{"formula": "NH/TiN(111) (1 ML, adsorbed at the next-layer N sites)", "case": "bis(cyclopentadienyl)ruthenium adsorbed, 0.93 nm² surface unit cell", "xc": "transition-state theory on r2SCAN+rVV10", "remark": "not checked against measurements", "k_B T² d ln k_des/dT for molecular desorption at 250 °C [eV]": 0.54, "log₁₀ of the Arrhenius prefactor for desorption of the intact molecule, in s⁻¹, at 250 °C": 16.5, "common logarithm of k_des in s⁻¹ for the molecularly adsorbed species leaving intact at 150 °C": 10.0, "common logarithm of k_des in s⁻¹ for the molecularly adsorbed species leaving intact at 250 °C": 11.3, "common logarithm of k_des in s⁻¹ for the molecularly adsorbed species leaving intact at 350 °C": 12.1, "common logarithm of k_des in s⁻¹ for the molecularly adsorbed species leaving intact at 450 °C": 12.7}
{"formula": "amorphous MoO3 with an OH density of 4.1 nm⁻², as a model of native Mo oxide", "case": "bis(ethylbenzene)molybdenum adsorbed, 1.46 nm² surface unit cell", "xc": "transition-state theory on r2SCAN+rVV10", "remark": "not checked against measurements; one patch of a glass that a learned potential made", "k_B T² d ln k_des/dT for molecular desorption at 250 °C [eV]": 2.51, "log₁₀ of the Arrhenius prefactor for desorption of the intact molecule, in s⁻¹, at 250 °C": 18.8, "common logarithm of k_des in s⁻¹ for the molecularly adsorbed species leaving intact at 150 °C": -11.0, "common logarithm of k_des in s⁻¹ for the molecularly adsorbed species leaving intact at 250 °C": -5.3, "common logarithm of k_des in s⁻¹ for the molecularly adsorbed species leaving intact at 350 °C": -1.4, "common logarithm of k_des in s⁻¹ for the molecularly adsorbed species leaving intact at 450 °C": 1.3}
{"formula": "bare ruthenium(0001)", "case": "TaCl5 adsorbed on a full inhibitor layer of (dimethylamino)trimethylsilane (bound by SiMe3(NMe2) → SiC5H14N* + ½ H2; 1.9 per nm²), less one molecule per cell,, 1.57 nm² surface unit cell", "xc": "transition-state theory on r2SCAN+rVV10", "remark": "not checked against measurements; with estimated vibrations", "k_B T² d ln k_des/dT for molecular desorption at 400 °C [eV]": 4.23, "log₁₀ of the Arrhenius prefactor for desorption of the intact molecule, in s⁻¹, at 400 °C": 18.0, "common logarithm of k_des in s⁻¹ for the molecularly adsorbed species leaving intact at 250 °C": -22.7, "common logarithm of k_des in s⁻¹ for the molecularly adsorbed species leaving intact at 400 °C": -13.6, "common logarithm of k_des in s⁻¹ for the molecularly adsorbed species leaving intact at 550 °C": -7.9}
{"formula": "hydroxylated monoclinic ZrO2(-111), with 4.5 bridging OH per nm², carrying the product of Ru(chd)(CO)3 → Ru(chd)(CO)2* + CO", "case": "H2 adsorbed, 1.33 nm² cell", "xc": "transition-state theory on r2SCAN+rVV10", "remark": "not checked against measurements", "k_B T² d ln k_des/dT for molecular desorption at 250 °C [eV]": 0.02, "log₁₀ of the Arrhenius prefactor for desorption of the intact molecule, in s⁻¹, at 250 °C": 13.2, "common logarithm of k_des in s⁻¹ for the molecularly adsorbed species leaving intact at 150 °C": 12.9, "common logarithm of k_des in s⁻¹ for the molecularly adsorbed species leaving intact at 250 °C": 13.0, "common logarithm of k_des in s⁻¹ for the molecularly adsorbed species leaving intact at 350 °C": 13.0, "common logarithm of k_des in s⁻¹ for the molecularly adsorbed species leaving intact at 450 °C": 13.0}
{"formula": "bare tungsten(110)", "case": "WOCl4 adsorbed on a full inhibitor layer of aniline (bound by aniline → C6H6N* + ½ H2; 2.7 per nm²), 1.48 nm² surface unit cell", "xc": "transition-state theory on optB88-vdW//r2SCAN+rVV10", "remark": "not checked against measurements; each molecule is taken to wait as the bound ion; the adsorbed precursor is ionized, so this holds only at about one per cell; with estimated vibrations", "k_B T² d ln k_des/dT for molecular desorption at 400 °C [eV]": 1.74, "common logarithm of k_des in s⁻¹ for the molecularly adsorbed species leaving intact at 250 °C": -0.1, "common logarithm of k_des in s⁻¹ for the molecularly adsorbed species leaving intact at 400 °C": 3.7, "common logarithm of k_des in s⁻¹ for the molecularly adsorbed species leaving intact at 550 °C": 6.0}
{"formula": "β-Si3N4(0001) with 6.0 OH and 6.0 NH per nm², carrying the product of O-H* + Ru(EtCp)(dmpd) → O-Ru(EtCp)* + Hdmpd", "case": "H2 adsorbed, 1.50 nm² surface unit cell", "xc": "transition-state theory on ωB97M-V//r2SCAN+rVV10", "remark": "not checked against measurements; includes a rearrangement of the surface; the reference surface relaxed to a lower form; the slab has a lower form", "k_B T² d ln k_des/dT for molecular desorption at 250 °C [eV]": 0.42, "common logarithm of k_des in s⁻¹ for the molecularly adsorbed species leaving intact at 150 °C": 10.2, "common logarithm of k_des in s⁻¹ for the molecularly adsorbed species leaving intact at 250 °C": 11.2, "common logarithm of k_des in s⁻¹ for the molecularly adsorbed species leaving intact at 350 °C": 11.8, "common logarithm of k_des in s⁻¹ for the molecularly adsorbed species leaving intact at 450 °C": 12.3}
{"formula": "a-SiO2 with an OH site density of 4.1 sites/nm²", "case": "RuO4 adsorbed on a full inhibitor layer of (dimethylamino)dimethyl(octyl)silane (bound by SiMe2(nOct)(NMe2) + H* → SiC10H23* + C2H7N; 2.8 per nm²), less one molecule per cell,, 1.45 nm² surface unit cell", "xc": "transition-state theory on rev-vdW-DF2//r2SCAN+rVV10", "remark": "not checked against measurements; a better pose may have been missed; one patch of a glass that a learned potential made; the reference layer relaxed to a lower form; the slab has a lower form; with estimated vibrations", "k_B T² d ln k_des/dT for molecular desorption at 250 °C [eV]": 0.26, "common logarithm of k_des in s⁻¹ for the molecularly adsorbed species leaving intact at 150 °C": 12.2, "common logarithm of k_des in s⁻¹ for the molecularly adsorbed species leaving intact at 250 °C": 12.9}
{"formula": "a-HfO2 with an OH site density of 6.7 sites/nm²", "case": "HfCl4 adsorbed on a full inhibitor layer of pivalic acid (bound by tBuCOOH + OH* → C5H9O2* + H2O; 3.3 per nm²), less one molecule per cell,, 1.19 nm² surface unit cell", "xc": "transition-state theory on HSE06-D3(BJ)//r2SCAN+rVV10", "remark": "not checked against measurements; one patch of a glass that a learned potential made; with estimated vibrations", "k_B T² d ln k_des/dT for molecular desorption at 250 °C [eV]": 2.14, "common logarithm of k_des in s⁻¹ for the molecularly adsorbed species leaving intact at 150 °C": -7.3, "common logarithm of k_des in s⁻¹ for the molecularly adsorbed species leaving intact at 250 °C": -2.4, "common logarithm of k_des in s⁻¹ for the molecularly adsorbed species leaving intact at 350 °C": 0.9}
{"formula": "wurtzite ZnO(0001) surface hydroxylated with 5.6 OH/nm² at bridging sites", "case": "bis(ethylcyclopentadienyl)ruthenium adsorbed on a full inhibitor layer of (dimethylamino)trimethylsilane (bound by SiMe3(NMe2) + H* → SiC3H9* + C2H7N; 2.8 per nm²), less one molecule per cell,, 1.44 nm² surface unit cell", "xc": "transition-state theory on r2SCAN+rVV10", "remark": "not checked against measurements; the polar slab has an unscreened field; with estimated vibrations", "k_B T² d ln k_des/dT for molecular desorption at 250 °C [eV]": 0.92, "log₁₀ of the Arrhenius prefactor for desorption of the intact molecule, in s⁻¹, at 250 °C": 18.2, "common logarithm of k_des in s⁻¹ for the molecularly adsorbed species leaving intact at 150 °C": 7.2, "common logarithm of k_des in s⁻¹ for the molecularly adsorbed species leaving intact at 250 °C": 9.4, "common logarithm of k_des in s⁻¹ for the molecularly adsorbed species leaving intact at 350 °C": 10.8}
{"formula": "clean distorted cubic-phase TaN(100)", "case": "pentakis(dimethylamido)tantalum adsorbed on a full inhibitor layer of bis(dimethylamino)dimethylsilane (bound by SiMe2(NMe2)2 → SiC4H12N* + C2H6N*; 1.3 per nm²), 1.54 nm² surface unit cell", "xc": "transition-state theory on r2SCAN+rVV10", "remark": "not checked against measurements; its electronic state is in doubt; the ideal slab's distortion is peculiar to this cell; with estimated vibrations", "k_B T² d ln k_des/dT for molecular desorption at 250 °C [eV]": 0.78, "log₁₀ of the Arrhenius prefactor for desorption of the intact molecule, in s⁻¹, at 250 °C": 19.6, "common logarithm of k_des in s⁻¹ for the molecularly adsorbed species leaving intact at 150 °C": 10.3, "common logarithm of k_des in s⁻¹ for the molecularly adsorbed species leaving intact at 250 °C": 12.1}
{"formula": "bare Cu(111)", "case": "tricarbonyl(trimethylenemethane)ruthenium adsorbed on a full inhibitor layer of thiophene (bound by thiophene → C4H3S* + ½ H2; 4.7 per nm²), 1.48 nm² cell", "xc": "transition-state theory on optB88-vdW//r2SCAN+rVV10", "remark": "not checked against measurements; with estimated vibrations", "k_B T² d ln k_des/dT for molecular desorption at 250 °C [eV]": 0.50, "common logarithm of k_des in s⁻¹ for the molecularly adsorbed species leaving intact at 150 °C": 11.6, "common logarithm of k_des in s⁻¹ for the molecularly adsorbed species leaving intact at 250 °C": 12.8}
{"formula": "Si(100)(2×1) saturated with one NH2/H pair per dimer (all NH2 on one side of the row)", "case": "MoO2Cl2 adsorbed on a full inhibitor layer of butanethiol (bound by BuSH + NH2* → C4H9S* + NH3; 3.4 per nm²), less one molecule per cell,, 1.18 nm² surface unit cell", "xc": "transition-state theory on HSE06-D3(BJ)//r2SCAN+rVV10", "remark": "not checked against measurements; with estimated vibrations", "k_B T² d ln k_des/dT for molecular desorption at 400 °C [eV]": 1.28, "common logarithm of k_des in s⁻¹ for the molecularly adsorbed species leaving intact at 250 °C": 3.8, "common logarithm of k_des in s⁻¹ for the molecularly adsorbed species leaving intact at 400 °C": 6.6, "common logarithm of k_des in s⁻¹ for the molecularly adsorbed species leaving intact at 550 °C": 8.3}
{"formula": "amorphous Ta2O5 with an OH density of 4.7 nm⁻² and an adsorbed O-Ru(dmpd)* left by O-H* + Ru(dmpd)2 with loss of Hdmpd", "case": "H2 adsorbed, 1.27 nm² surface unit cell", "xc": "transition-state theory on ωB97M-V//r2SCAN+rVV10", "remark": "not checked against measurements; one patch of a glass that a learned potential made; the precursor's own reaction is doubtful; the reference surface relaxed to a lower form; the slab has a lower form", "k_B T² d ln k_des/dT for molecular desorption at 250 °C [eV]": 0.38, "common logarithm of k_des in s⁻¹ for the molecularly adsorbed species leaving intact at 150 °C": 11.1, "common logarithm of k_des in s⁻¹ for the molecularly adsorbed species leaving intact at 250 °C": 11.9, "common logarithm of k_des in s⁻¹ for the molecularly adsorbed species leaving intact at 350 °C": 12.5, "common logarithm of k_des in s⁻¹ for the molecularly adsorbed species leaving intact at 450 °C": 12.9}
{"formula": "Si0.5Ge0.5(100) with Si-OH and Ge-H on every dimer, zigzagging between the two sides of the row", "case": "HfCl4 adsorbed on a full inhibitor layer of (dimethylamino)trimethylsilane (bound by SiMe3(NMe2) + H* → SiC3H9* + C2H7N; 3.3 per nm²), less one molecule per cell,, 1.22 nm² surface unit cell", "xc": "transition-state theory on optB88-vdW//r2SCAN+rVV10", "remark": "not checked against measurements; one random arrangement of the alloy; with estimated vibrations", "k_B T² d ln k_des/dT for molecular desorption at 250 °C [eV]": 1.14, "common logarithm of k_des in s⁻¹ for the molecularly adsorbed species leaving intact at 150 °C": 4.3, "common logarithm of k_des in s⁻¹ for the molecularly adsorbed species leaving intact at 250 °C": 6.9, "common logarithm of k_des in s⁻¹ for the molecularly adsorbed species leaving intact at 350 °C": 8.7}
{"formula": "disordered RuO2 layer on Ru(0001), with 3.8 OH per nm² (a model of ruthenium's native oxide)", "case": "HfCl4 adsorbed on a full inhibitor layer of 3-hexyne (bound by hexyne → C6H10*; 0.6 per nm²), 1.57 nm² cell", "xc": "transition-state theory on rev-vdW-DF2//r2SCAN+rVV10", "remark": "not checked against measurements; its electronic state is in doubt; one patch of a glass that a learned potential made; with estimated vibrations", "k_B T² d ln k_des/dT for molecular desorption at 250 °C [eV]": 2.04, "common logarithm of k_des in s⁻¹ for the molecularly adsorbed species leaving intact at 150 °C": -5.6, "common logarithm of k_des in s⁻¹ for the molecularly adsorbed species leaving intact at 250 °C": -1.0, "common logarithm of k_des in s⁻¹ for the molecularly adsorbed species leaving intact at 350 °C": 2.2}
{"formula": "clean (111) face of CoSi2 exposing a Si-Co-Si triple layer", "case": "tetrakis(dimethylamido)hafnium adsorbed on a full inhibitor layer of butanethiol (bound by BuSH → C4H9S* + H*; 3.6 per nm²), less one molecule per cell,, 1.10 nm² surface unit cell", "xc": "transition-state theory on rev-vdW-DF2//r2SCAN+rVV10", "remark": "not checked against measurements; with estimated vibrations", "k_B T² d ln k_des/dT for molecular desorption at 250 °C [eV]": 0.88, "common logarithm of k_des in s⁻¹ for the molecularly adsorbed species leaving intact at 150 °C": 8.6, "common logarithm of k_des in s⁻¹ for the molecularly adsorbed species leaving intact at 250 °C": 10.6, "common logarithm of k_des in s⁻¹ for the molecularly adsorbed species leaving intact at 350 °C": 12.0}